First-principles data

r²SCAN ΔSCF on HSE06 geometries predicts that an O atom (bonded to 1 H at 0.96 Å and 2 Al at 1.76 to 1.98 Å; bonded to the added H; 1.3 Å into the amorphous Al2O3 from the interface) at interstitial H (charge +1; 0.3 Å into the amorphous Al2O3 from the interface) in a stack of Al2O3 film on the As-terminated In0.5Ga0.5As(001) substrate (remark: atoms' shifts narrowly missed their lab check; one small model of the interface; the alloy is an ordered stand-in; includes a wider rearrangement of the stack) has an O 1s chemical shift relative to the same atom in the absence of the defect of 1.81 eV.